First-principles data

The band of the bend of SiH bonded to three Si (2 modes per cell) at the reacting site after the step GeH4(g) → GeH3* + H* (at two bonded surface atoms (bare Si and bare Si)) on otherwise H-terminated Si(110) (1.3 nm² surface cell) was studied in GGA-PBEsol (remark: not checked against measurements; the product may have lower forms), where its surface-normal component of the infrared intensity per cell equals 1.1 km/mol.

The band of the rock of NH2 bonded to Si (5 modes per cell) at the reacting site before the step N-H* + Hf(NMe2)4 → N-Hf(NMe2)3* + HNMe2 on β-phase Si3N4 (0001) surface with areal densities of 6.0 NH2/nm² and 6.0 NH/nm² (1.5 nm² surface cell) was studied in rev-vdW-DF2 (remark: not checked against measurements), where its surface-normal component of the infrared intensity per cell equals 5.9 km/mol.

The band of the Si-O stretch of O bonded to Hf and Si (mixed with the Hf-O stretch of O bonded to Hf and Si; motion of the slab's own bonds; one mode per cell) at the reacting site before the step O-H* + O-HfBr3* → (O)2HfBr2* + HBr (earlier: HfBr4 binds at O-H and loses Br as HBr) on OH-terminated amorphous SiO2 (4.1 OH nm⁻²) (1.5 nm² surface cell) was studied in rev-vdW-DF2 (remark: not checked against measurements; one small patch, and a learned potential made the glass), where its surface-normal component of the infrared intensity per cell equals 330 km/mol.

The band of the Al-O stretch of OH bonded to Al (mixed with the skeletal bend at Ga bonded to five O; the lower in wavenumber of 2 such; one mode per cell) at the reacting site after the step O-AlMe(OiPr)* + H2O → O-Al(OH)(OiPr)* + CH4 (earlier: AlMe2(OiPr) monomer binds at O-H and loses Me as CH4) on OH-terminated amorphous InGaZnO4 (6.9 OH nm⁻²) (1.2 nm² surface cell) was studied in GGA-PBEsol (remark: not checked against measurements; one small patch, and a learned potential made the glass; the product may have lower forms), where its surface-normal component of the infrared intensity per cell equals 3.4 km/mol.

Within r²SCAN+rVV10, the band of the rock of CH3 bonded to Si (the 2nd highest in wavenumber of 3 such; 2 modes per cell) at the reacting site before the step O-SiMe3* + Al2Me6 → O-Al2Me5* + SiMe4 (earlier: SiMe3(NMe2) binds at O-H and loses NMe2 as HNMe2) on hydroxylated α-Al2O3(0001) with a bridging OH density of 15.3 nm⁻² (1.4 nm² surface cell) (remark: not checked against measurements) is found to have a surface-normal component of the infrared intensity per cell of 2.9 km/mol.

Within GGA-PBEsol, the band of the Al-N stretch of NH2 bonded to Al (one mode per cell) at the reacting site after the step N-H* + Hf(NEtMe)4 → N-Hf(NEtMe)3* + HNEtMe on AlN(10-10), with one NH2 on each top Al and one H on each top N (0.9 nm² cell) (remark: not checked against measurements; the product may have lower forms; rough, from few k-points) is found to have an absolute IR intensity A per cell (E ∥ surface, both directions summed) of 12 km/mol.

The band of the Ge-H stretch of GeH bonded to Ge and two Si (one mode per cell) at the reacting site before the step O-H* + SiMe3(NMe2) → O-SiMe3* + HNMe2 on Si0.5Ge0.5(100) with OH bonded to each dimer's Si and H bonded to its Ge, alternating from side to side along the dimer row (1.2 nm² surface cell) was studied in GGA-PBEsol (remark: not checked against measurements; one random arrangement of the alloy; rough, from few k-points), where its absolute IR intensity A per cell (E ∥ surface, both directions summed) equals 45 km/mol.

The band of the wag of CH2 bonded to C and three Ru (one mode per cell) at the reacting site before the step Et* → CH2=CH2* + H* (earlier: Et is adsorbed alone) on uncovered (0001) face of ruthenium (1.0 nm² surface cell) was studied in r²SCAN+rVV10 (remark: not checked against measurements), where its surface-normal component of the infrared intensity per cell equals 1.5 km/mol.

Within rev-vdW-DF2, the band of the skeletal bend at CH bonded to two C and Pt (mixed with the skeletal bend at C bonded to three C and Pt; one mode per cell) at the reacting site after the step Pt(MeCp)Me3 → C9H15Pt* + H* (Pt(MeCp)Me3 dissociates at a C-H bond of the ring's methyl) on O/Ir(111) at θ = 1/4 ML, fcc hollow sites, (2×2) (1.0 nm² surface cell) (remark: not checked against measurements; the product may have lower forms) is found to have a surface-normal component of the infrared intensity per cell of 3.8 km/mol.

Within rev-vdW-DF2, the band of the O-H stretch of OH bonded to two Hf (3 modes per cell) at the reacting site before the step O-H* + MoO2Cl2 → O-MoO2Cl* + HCl on hydroxylated monoclinic HfO2(001) (bridging OH density 7.6 nm⁻²) (1.1 nm² surface cell) (remark: not checked against measurements) is found to have a surface-normal component of the infrared intensity per cell of 32 km/mol.

The band of the symmetric Mo-C stretch of C bonded to three Mo and O (one mode per cell) at the reacting site after the step CoCp(CO)2 → Co(C5H5)(CO)* + CO* on uncovered (110) face of molybdenum (1.1 nm² surface cell) was studied in r²SCAN+rVV10 (remark: not checked against measurements; the product may have lower forms), where its surface-normal component of the infrared intensity per cell equals 0.0 km/mol.

The band of the bend of CH bonded to two C and Rh (mixed with the C-C stretch of CH bonded to two C and Rh; the 4th highest in wavenumber of 6 such; one mode per cell) at the reacting site after the step RuCp2 → Ru(C5H5)* + C5H5* on uncovered (111) face of rhodium (1.0 nm² surface cell) was studied in rev-vdW-DF2 (remark: not checked against measurements; the product may have lower forms), where its surface-normal component of the infrared intensity per cell equals 0.0 km/mol.

The band of the bend of GeH bonded to three Ge (8 modes per cell) on Ge(100)-2×1 saturated with one SH and one H per dimer (SH groups aligned on one side of the row) (1.3 nm² surface cell) was studied in r²SCAN+rVV10 (remark: not checked against measurements), where its surface-normal component of the infrared intensity per cell equals 1.1 km/mol.